Calculated properties

CuMg4O5 (space group C2/m, #12), evaluated at temperature T = 600 K
functional: DFT-r2SCAN
wavenumber below which modes carry 50% of the heat in a polycrystal with 100 nm grains: 159 cm-1
wavenumber below which modes carry 90% of the heat in a polycrystal with 100 nm grains: 421 cm-1

TlRaIO6 (space group P312, #149), evaluated at temperature T = 300 K
functional: DFT-r2SCAN
wavenumber below which modes carry 50% of the heat in a polycrystal with 100 nm grains: 40 cm-1
wavenumber below which modes carry 90% of the heat in a polycrystal with 100 nm grains: 186 cm-1